Calculated properties

## CuZnO2 (Pmma, No. 51)
r2SCAN results
largest atomic moment: 0.56 μB
magnetisation: 0.00 T
lead of parallel spins over the best other order: -122 meV per magnetic atom

## LuRu3B2 (P6/mmm)
r2SCAN results
formation energy: -0.51 eV per atom

## Mn2Hf3Ta2O13 (Cm)
PBE results
volume: 13.9 Å³ per atom

## aluminium oxychloride (Pmmn, No. 59)
PBE results
calculated least direct gap: 5.83 eV

## Hf5Al3B (P63/mcm, No. 193)
r2SCAN results
formation energy: -0.47 eV per atom

## Lu2Pt3Au3 (R-3m)
r2SCAN results
volume: 17.8 Å³ per atom

## bixbyite-type nickel sesquioxide
r²SCAN+U results
net magnetic moment: 0.40 μB per atom

## CrO3 (Ama2)
r²SCAN+U results
density: 2.82 g/cm³
energy above competing phases: 70 meV/atom
experiment: density = 2.81 g/cm³ (orthorhombic)

## Mg3CrS4 (Pm-3m, No. 221)
PBE results
formation energy: -1.19 eV per atom

## CaHfMoO6 (P21212, No. 18)
HSE06 results
calculated band gap: 4.50 eV

## SrLaCoFeO6 (R3, No. 146)
r²SCAN+U results
calculated least direct gap: 0.93 eV

## NaBaPO4 (I-4)
PBE results
net magnetic moment: 0.00 μB per atom

## RhSbTe3 (Pnma, No. 62)
PBE results
calculated least direct gap: 0.39 eV

## BaLu2S4 (Pnma, No. 62)
r²SCANh results
calculated least direct gap: 2.63 eV
density: 5.93 g/cm³
energy above competing phases: -79 meV/atom
experiment: density = 5.99 g/cm³ (CaFe2O4 type, X-ray density)

## Tl2ZrSnS4 (C2/c, No. 15)
HSE06 results
calculated band gap: 1.29 eV

## Eu2LuBe2Si4 (Amm2, No. 38)
r2SCAN results
density: 6.01 g/cm³
cohesive energy: 4.45 eV/atom
states at Fermi level: 0.53 per eV per atom

## MnTiF5 (P-1)
r2SCAN results
density: 3.66 g/cm³
energy above competing phases: 32 meV/atom
cohesive energy: 5.05 eV/atom

## BaCrCl4 (I41/a)
PBE results
formation energy: -1.73 eV per atom

## SrIrP (P-6m2, No. 187)
r²SCAN+rVV10 results
density: 8.04 g/cm³
energy above competing phases: 154 meV/atom
cohesive energy: 5.32 eV/atom
states at Fermi level: 0.69 per eV per atom

## BaZnAsF (P4/nmm, No. 129)
G0W0 with spin-orbit coupling results
calculated band gap: 1.22 eV

## CoICl (I212121, No. 24)
r²SCAN+U+rVV10 results
largest altermagnetic splitting: 0.55 eV
mean altermagnetic splitting: 0.076 eV
lead of the best altermagnetic order over the best other: 5.4 meV per magnetic atom

## CaAlIrO5 (C2/c, No. 15)
r2SCAN results
calculated band gap: 0.37 eV

## beryllium telluride (P42/mnm, No. 136)
HSE06 results
calculated least direct gap: 2.94 eV
experiment: BeTe (zinc blende, F-43m): smallest direct gap = 4.1 eV (300 K, optical reflection)

## La2MgAl (Fm-3m)
r2SCAN results
volume: 29.2 Å³ per atom